formula	case	theory	remark	IR intensity per cell summed over both in-plane directions [km/mol]
α-cristobalite SiO2(101) with 4.9 single silanols per nm²	band of the O-H stretch of OH bonded to Al (one mode per cell) at the reacting site after the step Al-O-H* + HfCl4 → Al-O-HfCl3* + HCl (earlier: AlMe3 monomer binds at O-H and loses Me as CH4, then H2O replaces the grafted group's Me with OH, releasing CH4 (twice)), 1.6 nm² cell	GGA-PBEsol	not checked against measurements; the product may have lower forms; rough, from few k-points	38